Formula & Symmetry & Case & Functional & Remark & Result \\
\hline
Pd6Ga8Al & R-3 & neutral Pd vacancy, 30-atom cell & r²SCAN & - & average outward displacement of the defect's nearest neighbors -0.069 angstrom; maximum host-atom displacement Δr$_{max}$ 0.164 angstrom \\
wurtzite CdS & - & tellurium-for-cadmium substitution (TeCd), substituted fraction x = 1/24 & HSE06 & - & cell length a 4.172 angstrom; cell length c 6.866 angstrom; doped-site bond distance d$_{avg}$, averaged over the 4 nearest neighbours 2.845 angstrom; ΔV/V (per-atom volumes) 1.462 % \\
Ta3TiVC5 & I4mm & - & OFR2 & - & density of electronic states g(E) within roughly 0.2 eV on either side of the Fermi level 0.404 states/eV per atom \\
CrGa$_{2}$AlO$_{6}$ & R3 & platinum-for-chromium substitution (PtCr), substituted fraction x = 1/4 & GGA-PBEsol & - & energy of substitution 5.63 eV \\
TaIrSi & P2$_{1}$/m & zinc-for-silicon substitution (ZnSi) (next to 5 Ir and 4 Ta), substituted fraction x = 1/12 & r2SCAN+SOC & - & density of electronic states g(E) within roughly 0.4 eV on either side of the Fermi level 0.388 states/eV per atom \\
RbMgIrCl6 & P312 & (11-20) surface, 9.4 Å film & LDA & - & electron affinity 5.47 eV \\
Hg$_{2}$ZnSTe$_{2}$ & Cm & - & OFR2 & - & calculated ε(lowest unoccupied) − ε(highest occupied) 0.037 eV \\
LaZr$_{2}$Ir$_{2}$(100) slab & I4/mmm & slab thickness = 9.0 Å & HSE06 & - & density of electronic states g(E) within roughly 0.2 eV on either side of the Fermi level 1.025 states/eV per atom \\
Ti$_{3}$S$_{2}$SeTe$_{3}$ & R3 & - & HSE06+D3(BJ) & - & calculated bandgap 0.00 eV \\
InNiO3 & Pnma & (100) surface, 10.6 Å film & HSE06 & doubtful: it includes the strain energy of another functional's geometry & surface energy γ 1.21 J/m^2 \\
ordered InTe$_{0.5}$Se$_{0.5}$ & P$\bar{6}$m2 & arsenic-for-tellurium substitution (AsTe), dopant: As, 12.5% & HSE06+D3(BJ) & doubtful & net spin magnetic moment per cell 0.500 Bohr magnetons; largest single-site spin moment (m$_{max}$) 0.093 Bohr magnetons \\
MgPb$_{2}$S$_{2}$Se & P3m1 & neutral vacancy on the lead sublattice (VPb) (next to 3 S and 3 Se), 24-atom cell, chemical potentials of the pure elements & BLYP & doubtful: it includes the strain energy of another functional's geometry & E$_{f}$ 2.11 eV \\